Computed values

PBEsol on HSE06 geometries predicts that Cu on Ga's site with added H (charge 0; spin moment 1 μB; 1.5 Å into the amorphous InGaZnO4 from the interface; nearest its centre are Zn at 1.4 Å, O at 1.5 Å and O at 2.0 Å) in a stack of a-Al2O3-coated a-InGaZnO4 (remark: atoms' shifts narrowly missed their lab check; one small model of the interface; includes a wider rearrangement of the stack) has a defect-induced Zn 2p BE shift in the initial-state approximation (one atom, 1.4 Å from the defect center) of 0.53 eV, a defect-induced O 1s BE shift in the initial-state approximation (one atom, 1.5 Å from the defect center) of 1.39 eV, a defect-induced O 1s BE shift in the initial-state approximation (one atom, 2.0 Å from the defect center) of 0.32 eV, a defect-induced O 1s BE shift in the initial-state approximation (one atom, 2.3 Å from the defect center) of 0.54 eV, a defect-induced In 3d BE shift in the initial-state approximation (one atom, 2.6 Å from the defect center) of 0.28 eV and an average initial-state O 1s BE shift due to the defect for 2 atoms 2.7 Å from its center of 0.55 eV.